compound  symmetry  theory  remark  result
Cl10 K4 O1 Os2  I4/mmm  HSE06 hybrid DFT  -  computed band gap 1.72 eV
Ir1 La3 Mg3 Pd2  P-62m  r2SCAN meta-GGA  -  states at Fermi level with spin-orbit coupling 0.67 per eV per atom
Lu1 O3 Y1  Pnma  r²SCAN shifted to the HSE06 gap  -  onset of direct absorption at 1 per μm 6.26 eV; computed onset above band gap 0.16 eV; onset of direct absorption at 10 per μm 6.76 eV; direct absorption at 589 nm 0.00 per μm; efficiency of an ideal solar cell 0.5 μm thick by direct absorption 0.0 %
La4Ce3AcN8  R-3m  r2SCAN meta-GGA  -  mean Bader basin volume (La) 20.2 Å³; mean Bader basin volume (Ce) 18.5 Å³; mean Bader basin volume (Ac) 21.8 Å³; mean Bader basin volume (N) 16.3 Å³
F7 Na2 Rh1 Zn1  Imma  r²SCAN shifted to the HSE06 gap  -  refractive index at 589 nm (along a) 1.57; refractive index at 589 nm (along b) 1.55; refractive index at 589 nm (along c) 1.53
Br8 Ga2 In1 Tl1  I-4m2  r²SCAN+rVV10 shifted to the HSE06 gap  -  refractive index at 589 nm (across c) 2.04; refractive index at 589 nm (along c) 2.01
Al1 B2 Cr2  P4/mbm  r2SCAN meta-GGA  -  electrons per atom (filled shells, Cr 3d) 5.3; band centre from the Fermi level (filled shells, Cr 3d) -2.23 eV; electrons per atom (filled shells, Al 3p) 1.9; band centre from the Fermi level (filled shells, Al 3p) -5.12 eV; electrons per atom (filled shells, B 2p) 2.6; band centre from the Fermi level (filled shells, B 2p) -4.58 eV
YSnSe  I4/mmm  r²SCAN+rVV10  -  volume 25.1 Å³ per atom
Ba3 Fe2 O9 Pd1  P-3m1  r²SCAN+U  metallic, and in good metals electrons carry most of the heat  bulk over shear modulus 1.69; longitudinal sound speed 6.11 km/s; transverse sound speed 3.51 km/s; mean sound speed 3.90 km/s; Debye temperature 497 K; minimum lattice thermal conductivity 1.3 W/(m K)
AuCr4Se8  F-43m  HSE06 hybrid DFT  -  computed band gap 0.00 eV
Nb1 Te3 Zr1  C2/m  r²SCAN+rVV10  -  energy of formation -0.79 eV per atom
Co1 Cs1 F6  C2/m  r²SCAN+U  -  hole mass (at 7° from a) 26 m_e; hole mass (along b) 46 m_e
Bi2 O6 Te1  Cmce  r²SCAN + spin-orbit coupling  -  valence spin splitting 0.00 meV; valence spin splitting coefficient α 0.00 eV Å; conduction spin splitting 0.00 meV; conduction spin splitting coefficient α 0.00 eV Å
Au2 Y3 Zn1  P4/mmm  r2SCAN meta-GGA  -  mean Bader basin volume (Y) 16.2 Å³; mean Bader basin volume (Au) 30.9 Å³; mean Bader basin volume (Zn) 26.8 Å³
B1 N2 Nd1  R-3c  r2SCAN meta-GGA  -  mean electron mass 0.69 electron masses
As1 Cs5 F2 Se4  Amm2  r²SCAN+rVV10  -  distance to the next valence band 0.05 eV
KAgHfSe2S  P21/m  r²SCAN+rVV10 shifted to the HSE06 gap  -  computed onset above band gap 0.40 eV; onset of direct absorption at 10 per μm 2.62 eV; direct absorption at 589 nm 1.1 per μm; efficiency of an ideal solar cell 0.5 μm thick by direct absorption 16.5 %
Bi1 Cd1 Cl6 Fr1  P312  HSE06 hybrid DFT  -  computed band gap 5.03 eV
B4 Cu1 O10 Sc2  P2_1/c  r²SCAN+U  -  electrons per atom (filled shells, Cu 3d) 9.2; band centre from the valence band top (filled shells, Cu 3d) -3.27 eV; electrons per atom (filled shells, Sc 3d) 1.1; band centre from the valence band top (filled shells, Sc 3d) -3.18 eV; electrons per atom (filled shells, B 2p) 1.0; band centre from the valence band top (filled shells, B 2p) -5.87 eV
Ba1 Ge1 Sc1  P4/nmm  r2SCAN meta-GGA  -  mean spins with what they induce (Sc) 0.85 μB
Mg3NiAl3Ge2  P-62m  r2SCAN meta-GGA  -  permittivity at 633 nm (ε1) 11; permittivity at 633 nm (ε2) 37
Ni1 Pt8  I4/mmm  r2SCAN meta-GGA  -  states at the Fermi level 0.88 per eV per atom
Am1 Cs1 I6  R-3m  r²SCAN+rVV10  -  sizes of spin moments (with spin-orbit coupling, Am) 5.58 μB; sizes of spin moments (with spin-orbit coupling, I) 0.17 μB
In1 Ir2 Si1 Sr2  P4mm  r2SCAN meta-GGA  -  mean Bader basin volume (Sr) 22.1 Å³; mean Bader basin volume (Ir) 23.9 Å³; mean Bader basin volume (In) 31.4 Å³; mean Bader basin volume (Si) 22.6 Å³
M-NdNbO4  -  r2SCAN meta-GGA  -  distance to the next valence band 0.10 eV
Bi1 P1 Pd3  Pnma  r2SCAN meta-GGA  -  width of hyperbolic range 0.00 eV; mean interband ε2 from 800 to 2500 nm 51
Cs2 K1 O14 Si4 U2  P2/m  r²SCAN+U  -  density 4.86 g/cm³
In1 La2 N3  C2/c  r2SCAN meta-GGA  -  gap slope with pressure 10.9 meV/GPa; computed gap slope with log volume -1.00 eV; computed least direct gap slope with log volume -1.00 eV; hydrostatic bulk modulus 91.7 GPa
Ag2 As1 S4 Te1  P1  r²SCAN+rVV10  -  colour CIELAB (L*) 59; colour CIELAB (a*) -3; colour CIELAB (b*) -2; colour CIELAB (C*) 3
Rh1 Sr4  Fdd2  r2SCAN meta-GGA  -  energy of formation -0.17 eV per atom
Cu5 Ga2 Sr1  Immm  r2SCAN meta-GGA  -  quadrupole coupling size (Ga) 25.8 MHz; highest NQR line (Ga) 13.3 MHz
Rh3 Si1 Zn2  Cmmm  r2SCAN meta-GGA  -  reflectance (450 nm) 49 %; reflectance (550 nm) 50 %; reflectance (633 nm) 50 %; reflectance (650 nm) 50 %